DFT results

Within r2SCAN meta-GGA, Sc3Ni2Ga9 (Immm) is found to have a formation energy of -0.5 eV per atom. Within r2SCAN meta-GGA, the Mn-Pd-In compound MnPd₄In (P2/m) is found to have a net magnetic moment of 0.0 μB per atom. LuPaO₄ (lutetium protactinium oxide) (P4/mmm) was studied in HSE06 hybrid DFT, where its net magnetic moment equals 0.0 μB per atom. Within r²SCAN+rVV10, the (001) facet of Hf₂WTe₂ (hafnium tungsten telluride) (I4/mmm) is found to have a work function of 3.9 eV. the Hf-Ti-Fe compound HfTiFe₂ (P4/mmm) was studied in r2SCAN meta-GGA, where its net magnetic moment equals 0.0 μB per atom. Zr₂Ni₃Si (zirconium nickel silicide) (P6₃/mmc) was studied in r2SCAN meta-GGA, where its net magnetic moment equals 0.0 μB per atom. the V-Cu compound V₃Cu₄ (Fmmm) was studied in DFT (PBEsol), where its shear modulus equals 56 GPa and its Young's modulus equals 152 GPa. V₅Zn₆Li₅NaSbO₂₄ (P1) was studied in DFT (PBEsol), where its formation energy equals -2.0 eV per atom. The (021) facet of Ti₇SnO₁₆ (titanium tin oxide) (P2₁/m) was studied in PET-MAD, on structures that it relaxed and DFT didn't (remark: on (021), with the saddle 0.41 eV below the gas), where its barrier to splitting gaseous H2O by a learned potential, which relaxed the structures equals 0.00 eV. Nb₁₆Ca₆TlRbO₃₂ (P2) was studied in r2SCAN meta-GGA (remark: with most of the surface rearranged), where its mean surface energy of the equilibrium shape equals 0.60 J/m², its share of the equilibrium shape on its main form of face equals 74 %, its flatness of the equilibrium shape equals 5.43, its elongation of the equilibrium shape equals 1.03, its sphericity of the equilibrium shape equals 0.58 and its formation energy of a 5 nm particle equals -2.689 eV per atom. Within HSE06 hybrid DFT, B₇C₂N₇ (Cm) is found to have a calculated least direct gap of 2.69 eV. Within HSE06 hybrid DFT, InGa6Sb29 (P3m1) is found to have a calculated band gap of 0.0 eV.